First-principles data

Formula, Space group, System, Method, Remark, Result
Al1 Tm1 Zn1, "P63/mmc, #194", -, r²SCAN, -, density 7.34 g/cm³; energy above competing phases 16 meV/atom; states at Fermi level 0.60 per eV per atom
(1 1 0)-oriented Ag1 Al1 Cd1 Te3 surface, "Cc, #9", -, r2SCAN+rVV10, -, surface energy 0.43 J/m²
Co5 Ga4 Mn1, "P4/mmm, #123", -, r²SCAN, -, formation energy -0.19 eV per atom
Li1 Ni2 Sn1, "Fm-3m, #225", -, r²SCAN, -, formation energy -0.22 eV per atom
spinel zinc gallate, "Fd-3m, #227", -, r2SCAN+U, -, magnetic moment 0.00 μB per atom
Ga11 Nb18 Sn1, "C2, #5", -, r²SCAN, -, bulk modulus 176 GPa
Hf1 N4 Ti2, "Cmcm, #63", interstitial helium, r²SCAN, in a cell of 28 atoms, binding energy of one added He atom -3.01 eV; volume that one added He atom takes up 9.1 Å³
Li1 Mg15, "P-6m2, #187", -, r²SCAN, -, density 1.72 g/cm³; energy above competing phases 2 meV/atom; cohesive energy 1.71 eV/atom; states at Fermi level 0.36 per eV per atom